Calculated properties

With HSE06 on r2SCAN geometries, we obtain for the embedded four-layer slab with cubic stacking on (0001) in gallium monoarsenide (space group P63mc) (both faces together) (remark: not checked against measurements) a fault energy of -93.9 mJ/m².